crystal	system	method	remark	Eth (thermochemical, 0 K) [eV]
electron-induced dipolar dissociation of gaseous CF3Br into F⁻ and CF2Br⁺	-	CCSD(T)//ωB97X-D3(BJ)	not checked against measurements	10.22
gas-phase dissociative electron attachment e⁻ + AlMe2(SiMe3) → AlMe2 + SiMe3⁻	-	CCSD(T)//ωB97X-D3(BJ)	not checked against measurements	2.08
gas-phase ion-pair formation e⁻ + MoCl4(NEt2) → MoCl4⁻ + NEt2⁺ (rearranged) + e⁻	-	PBE0-D3(BJ)//ωB97X-D3(BJ)	not checked against measurements	4.27
the gas-phase dissociative ionization e⁻ + ZnMe(NEtMe) → ZnMe⁺ + NEtMe + 2 e⁻	-	CCSD(T)//ωB97X-D3(BJ)	not checked against measurements	10.49
gas-phase dissociative ionization e⁻ + CoMe2 → CoMe + CH3⁺ + 2 e⁻	-	CCSD(T)//ωB97X-D3(BJ)	not checked against measurements; spin-contaminated	12.05
gas-phase dissociative electron attachment e⁻ + InH3(NCMe) → InH2(NCMe) + H⁻	NCMe: acetonitrile	ωB97M-V//ωB97X-D3(BJ)	not checked against measurements	2.41
gas-phase dissociative electron attachment e⁻ + SiCl3(StBu) → SiCl2(StBu)⁻ + Cl	-	B2GP-PLYP-D3(BJ)//ωB97X-D3(BJ)	not checked against measurements	2.04
F⁺ + Zn + 2e⁻ channel in the electron ionization of gas-phase ZnF	-	B2GP-PLYP-D3(BJ)//ωB97X-D3(BJ)	not checked against measurements	20.29